DFT results

## CuAuSn (I4/mmm), -4.5% biaxial strain in the (110) plane, other dimensions held
DFT-PBE results
density of states within about 0.2 eV of the Fermi energy: 0.278 states/eV per atom
strain energy: 61.97 meV atom⁻¹
mean in-plane stress (negative in compression): -13.34 GPa

## CoVB₂ (I4̄m2, #119), pressurized to 5 GPa
DFT-r2SCAN results
V/N: 8.2 A^3/atom

## AuYK₂Cl₆ (Fm3̄m, #225)
SevenNet-0 (machine-learned potential) results
ΔHf: -1.73 eV atom⁻¹

## CoMnS (F4̄3m, #216)
SevenNet-l3i5 (machine-learned potential) results
frequency of the lowest Γ-point optical mode (negative values denote imaginary frequencies): -106.6 cm⁻¹

## rutile hafnium(IV) oxide
AM05 results
theoretical bandgap: 3.97 eV
observed: HfO2 (phase not stated): band gap = 5.65 eV (indirect)

## Mo₄S₅SeTe₂ (P3m1, #156)
rev-vdW-DF2 results
theoretical bandgap: 0.00 eV

## Co3Pd (C2/m), no spin
DFT-PBEsol results
length of lattice vector a: 8.238 Å
unit-cell parameter b: 2.526 Å
c lattice constant: 4.352 Å
ρ: 10.56 g cm⁻³
mean nearest-neighbour (NN) spacing: 2.424 Å

## InZnNiSb (P3m1, #156)
DFT-PBE results
length of lattice vector a: 4.242 Å
c lattice constant: 5.082 Å
ρ: 7.560 g cm⁻³
mean nearest-neighbour (NN) spacing: 2.601 Å

## SnSi₇C₄ (P3m1, #156)
rev-vdW-DF2 results
density of states within about 0.4 eV of the Fermi energy: 0.212 states/eV per atom

## HgPbTe₂ (R3̄m, #166)
DFT-r2SCAN results
length of lattice vector a: 4.481 Å
c lattice constant: 21.69 Å
ρ: 8.758 g cm⁻³
mean nearest-neighbour (NN) spacing: 3.126 Å
shortest Te nearest-neighbour distance: 3.096 Å
distance from tellurium to the furthest atom in its first coordination sphere: 3.218 Å

## AlGaSb₂ (P4̄m2, #115), [110] axis strained uniaxially by +3%
TPSS results
theoretical Eg^dir: 0.412 eV

## Pt₂GeSi (Pmc2₁, #26), +1.5% [100]/[001] shear strain
DFT-PBE results
mean nearest-neighbour (NN) spacing: 2.448 Å
shortest Si nearest-neighbour distance: 2.406 Å
distance from silicon to the furthest atom in its first coordination sphere: 3.006 Å

## Co₄NbTa (F4̄3m, #216), [001] axis strained uniaxially by +2%
SCAN results
net magnetization: 1.00 Bohr magnetons per atom

## PtHfSe₄ (P2/m, #10), biaxially strained by -1% in the (100) plane
PBE+D3(BJ) results
theoretical bandgap: 0.00 eV

## HfAl₂BaO₆ (P2₁/m, #11)
MACE-MPA-0 (machine-learned potential) results
V/N: 14.3 A^3/atom

## Tl₃AsO₃ (R3m, #160)
DFT-PBEsol results
remark: doubtful
mh* (harmonic average over directions): 1.042 mₑ